DFT results

Within r²SCAN+rVV10//rev-vdW-DF2, Cl transfer from adsorbed Al(N(CH₃)₂)2Cl to the Al-terminated Ni₂Al₃(101̄1) surface to leave adsorbed Al(N(CH₃)₂)2 (remark: the same calculation in rev-vdW-DF2 missed its lab check) is found to have an activation barrier from the adsorbed reactant of 1.10 eV and an energy of the transition state relative to the gas-phase reactant of -2.47 eV.
Within r²SCAN+rVV10//rev-vdW-DF2, the reaction RuCp2* → Ru(Cp)* + (Cp)* on Ru(0001) precovered with 7.5 CO per nm² (A = 1.59 nm²) (remark: the same calculation in rev-vdW-DF2 missed its lab check on clean surfaces' barriers; DFT didn't follow the whole path) is found to have an activation barrier from the adsorbed reactant of 1.18 eV.
Within rev-vdW-DF2, the surface reaction HCOOH(ads) → CHOH(ads) + O(ads) on Cp-covered Mo(321) (2.4 Cp nm⁻²) (A = 1.67 nm²) (remark: this method missed its lab check on clean surfaces' barriers; the layer has a lower arrangement that the search missed) is found to have an activation barrier from the adsorbed reactant of 0.21 eV and a reverse activation barrier from the separately adsorbed products of 1.35 eV.
the reaction NiCp(NO)* → Ni(NO)* + (Cp)* on Ni/Si-terminated NiSi(111) precovered with 2.6 Si per nm² (A = 1.16 nm²) was studied in rev-vdW-DF2 (remark: this method missed its lab check on clean surfaces' barriers; an adsorbed state may be short-lived; the path may rise further; only an estimate, as no saddle converged), where its activation barrier from the adsorbed reactant equals 0.98 eV.